DFT results

| compound | symmetry | system | method | remark | substitution energy [eV] |
|---|---|---|---|---|---|
| GeSi2 | P63/mmc | Ga substituting for Ge, 1 in 12 | PET-OMAD-S (machine-learned potential) | - | 0.3 |
| MgWRh6 | P4/mmm | Al substituting for Mg, 1 in 4 | DFT (LDA) | doubtful: it includes the strain energy of another functional's geometry | -1.2 |
| BiIn$_2$SbTe$_4$ | P2/m | Se dopant on a Te site (next to 2 Bi, 3 In and 1 Sb), 1 in 16 | DFT-HSE06 | doubtful: it includes the strain energy of another functional's geometry | -0.2 |
| La2Pt3HfGe4 | C222 | Si substituting for Ge (site 1 of 3), 1 in 12 | optB88-vdW | doubtful: it includes the strain energy of another functional's geometry | -0.4 |
| GaP (gallium phosphide) | - | Re dopant on a Ga site, 1 in 16 | SevenNet-0 (machine-learned potential) | - | 1.8 |
| Cd$_2$GeAs$_4$ | Pnma | Li dopant on an As site (4-fold site), 1 in 16 | MACE-MPA-0 (machine-learned potential) | - | 0.4 |
| intermetallic AgAl | Fd$\bar{3}$m | Zn dopant on an Al site, 1 in 16 | AM05 | doubtful: it includes the strain energy of another functional's geometry | 0.1 |
| Ge6SSeTe4 | Pm | point defect Ga_Ge (next to 1 S and 5 Te), 1 in 24 | DFT-r2SCAN | - | -0.3 |
| HfTi$_3$Mo$_4$C$_8$ (hafnium titanium molybdenum carbide) | P$\bar{1}$ | Si dopant on a C site (site 2 of 3), 1 in 24 | r2SCAN+SOC | doubtful: it includes the strain energy of another functional's geometry | 3.0 |
| Zn$_2$Cd$_2$Se$_3$Te | Cm | Br dopant on a Se site (site 1 of 6), 1 in 12 | DFT-PBEsol | doubtful: it relaxed to a cell whose proportions differ from the given one's by over 8% | 0.8 |
| HMnOCl | Cmc2$_1$ | Zn dopant on a Mn site, 1 in 8 | DFT-r2SCAN | - | 0.9 |
| LaRhPdGa2 | I-4m2 | Ag substituting for Pd, 1 in 5 | r2SCAN+SOC | doubtful: it includes the strain energy of another functional's geometry | 1.5 |
| Hf$_3$ZrO (hafnium zirconium oxide) | R$\bar{3}$m | Ti dopant on a Zr site, 1 in 7 | r2SCAN+SOC | doubtful: it includes the strain energy of another functional's geometry | 0.1 |
| In$_4$Te$_2$SeS | R3m | Sb dopant on a Te site (site 1 of 2), 1 in 8 | optPBE-vdW | - | 1.2 |
| TiMo3N4 | P63/mmc | S substituting for N (next to 6 Mo), 1 in 16 | DFT-r2SCAN | - | 1.6 |
| Cu2HgSiS4 | Pmn21 | Nb substituting for Si, 1 in 4 | r2SCAN+rVV10 | doubtful: it includes the strain energy of another functional's geometry | 0.0 |
| Ga$_3$In$_4$P$_6$As | Imm2 | Sb dopant on a P site (site 6 of 6), 1 in 12 | vdW-DF3-opt2 | doubtful: it includes the strain energy of another functional's geometry | 0.6 |
| intermetallic AgCu$_2$Ga$_2$ | P4/mbm | Zn dopant on a Cu site, 1 in 12 | PET-OMAD-S (machine-learned potential) | - | 0.4 |
| In$_3$PAs$_2$ | Pm | Te dopant on a P site (site 1 of 2), 1 in 4 | DFT-HSE06 | doubtful: it includes the strain energy of another functional's geometry | 0.7 |
| TaTi$_3$C$_4$ (tantalum titanium carbide) | Cmmm | Sc dopant on a Ti site (site 1 of 2), 1 in 12 | DFT-PBEsol | - | 0.8 |
| Bi$_3$Y$_8$SbTe$_4$ | R$\bar{3}$m | Se dopant on a Te site (site 1 of 2), 1 in 8 | DFT-r2SCAN | - | -0.6 |
| TaTe4 | C2/c | Lu substituting for Ta, 1 in 6 | DFT-r2SCAN | doubtful | -2.3 |
| Ni$_2$GaO$_4$ (nickel gallium oxide) | I4$_1$/amd | Al dopant on a Ga site, 1 in 4 | DFT-PBEsol | - | -2.4 |
| HfTa$_2$Nb$_3$N$_6$ (hafnium tantalum niobium nitride) | P$\bar{6}$m2 | S dopant on a N site (next to 6 Nb), 1 in 24 | DFT-PBEsol | - | 3.2 |